{"compound": "Co4In4Sn2BiSb", "space_group": "Pm", "method": "DFT-LDA", "remark": "doubtful: it includes the strain energy of another functional's geometry", "formation energy referenced to the R3m phases of Co2In2SnSb and Co2In2SnBi [meV per atom]": 0.579}